{"formula": "LuBiV2O8", "sg": "I-4, tetragonal", "xc": "GGA-PBEsol", "remark": "doubtful", "hole mass (harmonic mean over directions) [m_e]": 1.499}
{"formula": "PbSb2O3S3", "sg": "Cm, monoclinic", "case": "neutral missing O atom (VO) (site 1 of 2), 27-atom supercell, elemental reference states", "xc": "GGA-PBEsol", "formation energy [eV]": 2.71}
{"formula": "ordered Sb2S1.5Te1.5", "case": "nanosheet", "xc": "HSE", "remark": "doubtful", "electron affinity [eV]": 4.80}
{"formula": "In2S3", "sg": "R-3c", "case": "(0001) surface, 6.0 Å film", "xc": "PBEsol+D3(BJ)", "electron affinity [eV]": 4.80}
{"formula": "InAl2As3", "sg": "P3m1, trigonal", "case": "(11-20) surface plane, 6.2-Å-thick slab", "xc": "HSE06@PBE", "computed smallest direct gap [eV]": 1.252}
{"formula": "In2GaAs2Sb", "sg": "Imm2, orthorhombic", "case": "(100) surface plane, 4.3-Å-thick slab", "xc": "r²SCAN", "ionization potential [eV]": 5.25}
{"formula": "ordered Hg0.5Zn0.5S0.5Se0.5", "sg": "P3m1, trigonal", "case": "(11-20) surface plane, 8.1-Å-thick slab", "xc": "rSCAN", "electron affinity [eV]": 4.42}
{"formula": "Cd6S3SeTe2", "sg": "P3m1", "case": "P substituting for Te (site 1 of 2), 1 in 6", "xc": "PET-OMat-S (machine-learned potential)", "substitution energy [eV]": 1.12}
{"formula": "Cu2Al3", "sg": "P-3m1, trigonal", "case": "(0001) surface plane, 15.2-Å-thick slab", "xc": "GGA-PBE", "mean distance to the nearest neighbour [Å]": 2.499, "distance between the film's outermost nuclei [Å]": 13.71, "shortest distance between two atoms [Å]": 2.445}
{"formula": "ordered Sc0.5In0.5N", "sg": "I41/amd, tetragonal", "case": "(001) surface plane, 6.8-Å-thick slab", "xc": "DFT-LDA", "remark": "doubtful: it includes the strain energy of another functional's geometry", "surface energy [J/m²]": 1.27}
{"formula": "germanium(IV) sulfide", "case": "nanosheet", "xc": "HSE", "electron affinity [eV]": 3.89}
{"formula": "TiCrC2", "sg": "R-3m, rhombohedral", "case": "Hf-for-Ti substitution (HfTi), on 1 of 7 sublattice sites", "xc": "r²SCAN", "spin polarisation near the Fermi level [%]": 66.34, "net spin moment of the cell [μB]": 12.57, "largest spin moment on one atom [μB]": 1.813}
{"formula": "Hf2SnS3Se3", "case": "nanosheet", "xc": "GGA-PBEsol", "remark": "doubtful", "lattice constant b [Å]": 19.18}
{"formula": "ordered Sn0.2Si0.8C", "sg": "R3m, rhombohedral", "case": "P-for-Si substitution (PSi) (site 3 of 4), on 1 of 16 sublattice sites", "xc": "PET-OMat-S (machine-learned potential)", "substitution energy [eV]": 0.87}
{"formula": "ScGaAl2Se6", "sg": "R3, rhombohedral", "case": "neutral Xe interstitial defect (Xe_i), 40-atom supercell, elemental reference states", "xc": "r²SCAN", "formation energy [eV]": 5.53}
{"formula": "antifluorite disodium selenide", "case": "(110) surface plane, 14.5-Å-thick slab", "xc": "DFT-LDA", "surface energy [J/m²]": 0.46}